Computed values

Q: What does DFT-HSE06 give for Se replacing O (site 2 of 3) in GeO2 (germanium dioxide) (Ama2) (site fraction 1/24)?
A: The substitution energy E_sub is 2.56 eV.

Q: What does DFT-HSE06 give for W substituting for Cr in Cr3C2 (R-3c) (1 in 24) (remark: doubtful: it includes the strain energy of another functional's geometry)?
A: The substitution energy E_sub is -1.12 eV.

Q: What does DFT-HSE06 give for I replacing Se (next to 4 Cd) in Cd2ZnS2Se (R3) (site fraction 1/4)?
A: The substitution energy E_sub is 1.80 eV.

Q: What does rVV10 give for As replacing Se in Sb2Se2Te (R-3m) (site fraction 1/14)?
A: The substitution energy E_sub is 0.82 eV.